HSE06@PBE run on Al6N5P in P-6m2 finished: calculated E_g^dir = 2.272 eV